Calculated properties

Calculations on Ni2Pd2Au (P-3m1) with r2SCAN meta-GGA yield a formation energy from the elements of 0.1 eV atom⁻¹.

With HSE06 hybrid DFT, we obtain for LiBeAlO3 (R3m) a calculated Eg (direct) of 8.81 eV.

With BEEF-vdW against the same mixture relaxed again, we obtain for Al3HfSi (Pmmn) (compare: mixture) an E(compound) − E(competing-phase mixture) in BEEF-vdW of 20 meV per atom.

Calculations on MgV2O3 (I4/mmm) with r2SCAN linear response yield a Weiss constant θ from linear-response Jij of -1666 K.

Calculations on TiV3N4 (Pm-3m) with r2SCAN meta-GGA yield a formation energy from the elements of -1.4 eV atom⁻¹.

With r2SCAN meta-GGA, we obtain for CoInZn2 (Pnma) a formation energy from the elements of 0.0 eV atom⁻¹.

Calculations on Ba3LaMo3O12 (P-1) with r2SCAN+U yield a maximum on-site magnetic moment of 1.59 μB and a lowest energy among non-FM spin configurations, referenced to FM of -34 meV per magnetic atom.

With r2SCAN+U, we obtain for Bi25FeO40 (P23) a spin-spiral stabilization energy relative to the most stable collinear configuration of 0.0 meV per magnetic atom, a spin-spiral turn angle between the closest neighbors that turn, measured from collinear alignment of 0.00 ° and a spin-spiral rotation angle per unit length of 0 ° per nm.

Calculations on GeSb4Se4 (P-3m1) with G0W0@HSE06 with spin-orbit coupling yield an E_inv (G0W0, negative for inverted bands) of -0.67 eV, a G0W0 class margin of 0.66 eV and a persistent inversion energy in the single-shot GW approximation of 0.00 eV.

With r2SCAN meta-GGA, we obtain for In3N4Y (Pmn21) a net magnetic moment μ of 0.0 μ_B/atom.

Calculations on Cu3GaTe4(211) surface (I-42m) with r2SCAN+rVV10 yield a surface energy of 0.6 J/m².

Calculations on InN2Y (P3m1) with r2SCAN meta-GGA yield an atomic volume of 15 Å^3/atom.

With r2SCAN meta-GGA, we obtain for Ba2CuInS4 (P21/c) a formation energy from the elements of -1.5 eV atom⁻¹.

Calculations on Ba2O9Ti5 (Pmm2) with r2SCAN+U yield an atomic volume of 12 Å^3/atom.

With r2SCAN meta-GGA, we obtain for Ir2LaO6 (P-31m) a net magnetic moment μ of 0.0 μ_B/atom.

With r2SCAN meta-GGA, we obtain for CrCuFePtW4 (P-1) an atomic volume of 15 Å^3/atom.

Calculations on FeTh (P21/m) with DFT (PBEsol) yield a formation energy from the elements of 0.0 eV atom⁻¹.

Calculations on Fe3Ge4RhY2 (P-4m2) with DFT (PBEsol) yield a shear elastic modulus of 71 GPa and a Young's modulus E of 184 GPa.

Calculations on YMnNi2As2 (P-3m1) with r2SCAN meta-GGA yield an atomic volume of 16 Å^3/atom.

With r2SCAN meta-GGA, we obtain for AlBe3C3Sc (R3m) a net magnetic moment μ of 0.0 μ_B/atom.

With r2SCAN+rVV10, we obtain for CaF2Se4Sn2 (R-3m) a calculated E_gap of 1.0 eV.

Calculations on F5IrTi (C2/c) with r2SCAN+U yield a maximum on-site magnetic moment of 0.70 μB, a Js of 0.00 T and a lowest energy among non-FM spin configurations, referenced to FM of -13 meV per magnetic atom.

With r2SCAN meta-GGA, we obtain for MgB4N4 (P-3m1) a bulk modulus B0 of 301 GPa.

With HSE06 hybrid DFT, we obtain for ordered Mg0.5Zn0.5Te (I-42d) a calculated E_gap of 2.7 eV.